Mg3As2 in Ia-3, cubic, germanium replacing arsenic (Ge_{As}), Wyckoff position 8a (0, 0, 0); r2SCAN with HSE06 band edges; unpaired electrons (charge +1) 2; unpaired electrons (charge 0) 1; unpaired electrons (charge -1) 0.00
Na2Ga2GeO6 in C2/m, Ge vacancy, in the growth that favours it most; r2SCAN with HSE06 band edges (remark: further charges may be stable); formation energy with Fermi level in mid gap 6.04 eV
Nb(HPO3)2 in P-1; r2SCAN+rVV10; energy above hull 37 meV/atom; cohesive energy 5.24 eV/atom; density 3.18 g/cm³
kesterite Ag2ZnSnS4, vacancy on the sulfur sublattice (V_{S}); HSE06 (remark: further charges may be stable); transition level above valence band (+2/0) 0.36 eV; transition level below conduction band (+2/0) 1.28 eV